{"formula": "TiTaPt2Al4", "sg": "Pmm2", "case": "neutral C interstitial, 32-atom cell, from the pure elements", "xc": "r²SCAN", "ΔE_f [eV]": 0.37}
{"formula": "La1 Si1 Zn1", "sg": "I4̄m2, no. 119", "case": "V_La (q = 0) defect (next to 8 Si and 4 Zn), relative to the pure elements, supercell of 30 atoms", "xc": "r2SCAN+SOC", "remark": "doubtful: it includes the strain energy of another functional's geometry", "ΔE_f [eV]": 4.42}